| formula | space group | method | result |
|---|---|---|---|
| MnPt5Sb | No. 123 | DFT-r2SCAN | absorptive part of the interband relative permittivity at 0.5 eV 44; absorptive part of the interband relative permittivity at 0.75 eV 42; absorptive part of the interband relative permittivity at 1 eV 35; absorptive part of the interband relative permittivity at 1.25 eV 40; absorptive part of the interband relative permittivity at 1.5 eV 42; absorptive part of the interband relative permittivity at 2 eV 33 |
| NaGaH3BP2O10 | C2/c | DFT-r2SCAN | EFG tensor eigenvalue Vzz for Na 0.30 ×10²¹ V/m²; quadrupole asymmetry parameter for sodium 0.74; absolute value of the nuclear quadrupole coupling constant of sodium 0.746 MHz; Na NQR frequency ν_NQR (highest line) 0.405 MHz; EFG tensor eigenvalue Vzz for Ga 2.70 ×10²¹ V/m²; quadrupole asymmetry parameter for gallium 0.80 |